First-principles data

1. Ti2NbZn (space group I4/mmm), (100) surface, 3.9 Å film: r²SCAN mean distance to the nearest neighbour 2.671 Å, distance between the film's outermost nuclei 1.857 Å, shortest distance between two atoms 2.655 Å
2. monoclinic tungsten diarsenide (WAs2) (space group C2/m, no. 12), (010) slab, film thickness 8.2 Å: r²SCAN mean distance to the nearest neighbour 2.543 Å, distance between the film's outermost nuclei 6.957 Å, shortest distance between two atoms 2.444 Å
3. hexagonal Co5Al(10-10) (space group P-62m, no. 189), film thickness 14.9 Å: GGA-PBEsol mean distance to the nearest neighbour 2.407 Å, distance between the film's outermost nuclei 13.42 Å, shortest distance between two atoms 2.329 Å
4. monoclinic MoIr5(010) (space group C2/m, no. 12), film thickness 7.7 Å: r²SCAN mean distance to the nearest neighbour 2.605 Å, distance between the film's outermost nuclei 5.654 Å, shortest distance between two atoms 2.586 Å
5. Cu2RhSe4 (space group P2/m), (001) surface, 11.4 Å film: r²SCAN mean distance to the nearest neighbour 2.344 Å, distance between the film's outermost nuclei 9.071 Å, shortest distance between two atoms 2.268 Å
6. orthorhombic gallium vanadate (GaVO4) (space group Cmcm, no. 63), (110) slab, film thickness 9.2 Å: HSE mean distance to the nearest neighbour 1.704 Å, distance between the film's outermost nuclei 7.801 Å, shortest distance between two atoms 1.601 Å
7. monoclinic BaLaAgS3(010) (space group P21/m, no. 11), film thickness 4.2 Å: HSE mean distance to the nearest neighbour 2.616 Å, distance between the film's outermost nuclei 3.538 Å, shortest distance between two atoms 2.387 Å
8. monoclinic CsThS2F(010) (space group P21/m, no. 11), film thickness 4.2 Å: HSE mean distance to the nearest neighbour 2.518 Å, distance between the film's outermost nuclei 3.542 Å, shortest distance between two atoms 2.178 Å